Calculated properties

We ran r2SCAN on HfNi15Si4 [P4/mmm] and found that its plasma frequency is 1.77 eV, its rms Fermi velocity ⟨v_F²⟩^(1/2) is 1.58 ×10⁵ m/s, its resistivity–mean free path product (ρλ) is 29.2 ×10⁻¹⁶ Ω m², its lowest plasma frequency ωp is 1.33 eV, its ωp,max is 1.96 eV and its figure of merit ρλ along the optimal transport axis is 25.0 ×10⁻¹⁶ Ω m².

When Cd2VCl6 [R-3] is calculated with r2SCAN+U+rVV10, the me* (∥ ab) is 0.48 m_0 and the conduction-band effective mass along c is 0.49 m_0.

We ran r2SCAN on Y6Ge2PSe3 [C2/m] and found that its DOS(EF) is 0.18 per eV per atom.

We ran r2SCAN on InGeO3 [C2/c] and found that its ΔEf is -1.6 eV per atom.

When Ga3AlN4 [Cm] is calculated with r2SCAN, the CBM effective mass is 0.23 m_0.

When MgZr3Ni8 [R3m] is calculated with r2SCAN, the unscreened Drude plasma energy is 2.26 eV, the unscreened plasma energy (minimum over polarisation directions) is 1.97 eV, the energy of the lowest plasmon mode is 15.15 eV, the plasmonic FOM (−Re ε/Im ε) at 633 nm is 0.31, the percentage of solar radiation absorbed by an opaque slab is 35 % and the visible light transmittance of a 10 nm film is 20 %.

We ran r2SCAN on Li3Y2AcS6 [C2/m] and found that its ⟨V_Bader⟩(Li) is 4.1 Å^3, its ⟨V_Bader⟩(Y) is 14.4 Å^3, its ⟨V_Bader⟩(Ac) is 23.8 Å^3 and its ⟨V_Bader⟩(S) is 33.5 Å^3.

We ran r2SCAN on Ga2SnS4 [Cccm] and found that its occupation n_3p per S atom is 4.6 and its occupied S 3p band centre relative to the VBM is -2.78 eV.

When Ti2CoNiPt2Zn2 [P-4m2] is calculated with r2SCAN, the net magnetization is 0.0 Bohr magnetons per atom.

We ran r2SCAN on Nb4Ru [C2/m] and found that its real part of the relative permittivity at 633 nm is -10 and its absorptive part ε2 of the complex permittivity for 633 nm light is 29.

We ran r2SCAN on Nb6IrGa [Pm-3] and found that its ⟨V_Bader⟩(Nb) is 15.9 Å^3, its ⟨V_Bader⟩(Ir) is 23.4 Å^3 and its ⟨V_Bader⟩(Ga) is 17.9 Å^3.

We ran r2SCAN on the Mössbauer signal from 121Sb nuclei in La6SbO12 [R-3] and found that its δIS (Sb, rel. to InSb) is 7.55 mm/s, its eQV_zz(Sb) is -2.39 mm/s, its main component Vzz of the EFG tensor at Sb is 5.44 ×10²¹ V/m² and its EFG asymmetry parameter η at the Sb site is 0.00.

When La4Sb2AsSe [P2/m] is calculated with r2SCAN+rVV10, the closest La–As contact distance is 3.09 Å, the closest La–Se contact distance is 3.13 Å and the closest La–Sb contact distance is 3.20 Å.

We ran r2SCAN+U+rVV10 shifted to the HSE06 gap on Cs2MgMnCl6 [Fm-3m] and found that its direct absorption onset at α = 10 μm⁻¹ is 6.10 eV, its coefficient of direct absorption for 589 nm light is 0.00 per μm and its η_max of an ideal 0.5 μm thick solar cell (direct transitions only) is 0.0 %.

We ran r2SCAN shifted to the HSE06 gap on BiScO3 [P21/c] and found that its refractive index at 589 nm at 5° to the c axis is 2.29, its index of refraction along b at a wavelength of 589 nm is 2.32 and its n(589 nm) nearly ⊥ bc is 2.36.

We ran r2SCAN on Ru2HfIn [P4/mmm] and found that its electronic density of states N(EF) with SO coupling is 0.58 per eV per atom.

We ran r2SCAN on the 119Sn Mössbauer spectrum of Ca2NiSn2 [Pmmn] and found that its ⟨δ⟩ relative to CaSnO3 or SnO2 is 1.91 mm/s.

When Na2LaHgF8 [P-1] is calculated with r2SCAN, the net magnetization is 0.1 Bohr magnetons per atom.

When Bi2TeSeCl2 [P3m1] is calculated with r2SCAN+rVV10, the ΔEf is -0.8 eV per atom.

We ran r2SCAN on BaNi2In9 [P6/mmm] and found that its energy width ΔE of the hyperbolic window is 0.00 eV and its average interband ε₂ between 800 and 2500 nm is 60.

When KAg2Br3 [Pmmn] is calculated with r2SCAN+rVV10 shifted to the HSE06 gap, the direct absorption onset at α = 1 μm⁻¹ is 3.88 eV, the computed excess of the optical onset over the energy gap is 0.97 eV, the direct absorption onset at α = 10 μm⁻¹ is 4.64 eV, the coefficient of direct absorption for 589 nm light is 0.00 per μm and the η_max of an ideal 0.5 μm thick solar cell (direct transitions only) is 0.5 %.

When Tl2OsCl2F4 [C2/m] is calculated with r2SCAN, the energy above the hull (EAH) is 21 meV/atom, the cohesive energy is 3.69 eV per atom, the mass density is 6.12 g/cm³ and the formation energy with SOC is -1.608 eV per atom.

When Y5PdGa2 [Pbam] is calculated with r2SCAN, the V/N is 26 Å3/atom.

When Sr2TaN3 [Cmcm] is calculated with r2SCAN, the mh* along c is 0.36 m_0, the hole effective mass along [010] is 0.76 m_0 and the a-axis hole mass mh,a is 12 m_0.

We ran r2SCAN shifted to the HSE06 gap on CaBO2(OH) [P21] and found that its refractive index for 589 nm light polarised at an angle of 25° to the a-axis is 1.57, its refractive index at 589 nm at 21° to the c axis is 1.63 and its index of refraction along b at a wavelength of 589 nm is 1.67. Measurements on CaBO2(OH) (sibirskite, P21/c) find a refractive index of 1.555 (at 589 nm, least principal value).

When Ni2PdS4 [Fd-3m] is calculated with r2SCAN, the Ni 3d PDOS at EF (states/eV/Ni atom) is 0.48, the Pd 4d PDOS at EF (states/eV/Pd atom) is 0.43 and the S 3p PDOS at EF (states/eV/S atom) is 0.38.

We ran r2SCAN on TaNiIrAl [I-4m2] and found that its Ta magnetic moment is 0.14 μB, its Ni magnetic moment is 0.66 μB and its Ir magnetic moment is 0.15 μB.

When BaAgAuSb2 [P4/nmm] is calculated with r2SCAN+rVV10, the ρλ product along the least favorable axis is 57.1 ×10⁻¹⁶ Ω m².

When CsPb2NpCl8 [P-1] is calculated with HSE06, the computed band gap is 2.9 eV.

When BaSr2LaIn4 [R-3m] is calculated with r2SCAN, the main component Vzz of the EFG tensor at Ba is 0.51 ×10²¹ V/m², the EFG asymmetry parameter η at the Ba site is 0.00, the magnitude of the Ba quadrupole coupling constant is 2.89 MHz, the highest-frequency Ba NQR line is 1.45 MHz, the main component Vzz of the EFG tensor at Sr is 1.25 ×10²¹ V/m² and the EFG asymmetry parameter η at the Sr site is 0.00.

When Cs2SiS3 [C2/m] is calculated with r2SCAN+rVV10, the B0 is 19 GPa.

When ordered Sr0.5Ca0.5La7 [P4/mmm] is calculated with r2SCAN, the occupation n_5d per La atom is 2.3, the normalized first moment of the occupied La 5d projected density of states about EF is -0.85 eV, the occupation n_4f per La atom is 0.1 and the normalized first moment of the occupied La 4f projected density of states about EF is -0.59 eV.